Calculated properties

Calculations on an O atom (bonded to 1 Ga and 2 Zn; 2.54 Å from the defect) at an O vacancy (charge 0; the missing O was bonded to 2 Ga and 1 Zn; nearest metals Ga at 1.4 Å, Ga at 1.6 Å, Zn at 2.2 Å, Ga at 3.3 Å and In at 3.3 Å) in InGaZnO4 (amorphous, low density, 5.24 g/cm³) with LAK on r2SCAN geometries (remark: such values missed their lab check; a learned potential made the glass) yield a quadrupole coupling C_Q of ¹⁷O of 4.12 MHz.